Computed values

According to ωB97X-D3(BJ), gaseous Ta(C2H5)(CH3O)4 has a dipole moment of 1.02 D.

At the ωB97X-D3(BJ) level, gaseous RhH(Me-amd)(CH3)(CO) (Me-amd: N,N'-dimethylacetamidinate) shows a dipole moment of 2.81 D.

At the ωB97X-D3(BJ) level, gaseous RuH(OSi(NH2)3)(cymene) (cymene: p-cymene) shows a dipole moment of 2.92 D.

At the ωB97X-D3(BJ) level, gaseous RhH(Me-amd)(GeH3)(CO) (Me-amd: N,N'-dimethylacetamidinate) shows a dipole moment of 3.90 D.

At the ωB97X-D3(BJ) level, gaseous RuH(GeH3)(chd)(CO)2 (chd: 1,3-cyclohexadiene) (remark: a species has a lower, rearranged form) shows a dipole moment of 2.83 D.

At the ωB97X-D3(BJ) level, gaseous V(NH2NH)Cl3 shows a dipole moment of 5.94 D.

At the ωB97M-V without VV10//ωB97X-D3(BJ) level, gaseous Cr(CO)5(NCMe) (name: (acetonitrile)pentacarbonylchromium) shows a dipole moment of 7.79 D.

At the ωB97X-D3(BJ) level, gaseous W(CH3)6 shows a dipole moment of 1.19 D.

According to ωB97X-D3(BJ), gaseous MoH(NHSi(OSiH3)3)(MeCp)(CO)(NO) has a dipole moment of 5.33 D.

At the ωB97X-D3(BJ) level, gaseous Ru(PH2)Cp(CO)2 shows a dipole moment of 3.89 D.

According to ωB97X-D3(BJ), gaseous Sb(N(CH3)2)2Cl has a dipole moment of 2.34 D.

At the ωB97X-D3(BJ) level, gaseous Ta(CH3O)(CH3)3Cl shows a dipole moment of 4.39 D.

According to ωB97X-D3(BJ), gaseous Al(GeH2CH3)(CH3)Cl has a dipole moment of 1.28 D.

At the ωB97X-D3(BJ) level, gaseous WO(NH2)Cl3 shows a dipole moment of 4.49 D.

At the ωB97X-D3(BJ) level, gaseous Ti(CH3)3Cp shows a dipole moment of 1.09 D.

According to ωB97X-D3(BJ), gaseous IrOCp has a dipole moment of 5.44 D.

At the ωB97M-V without VV10//ωB97X-D3(BJ) level, gaseous SbH2(NHtBu) (name: (tert-butylamido)dihydridoantimony) shows a dipole moment of 0.78 D.

At the ωB97X-D3(BJ) level, gaseous SiHCl(CH2CH3)2 shows a dipole moment of 2.16 D.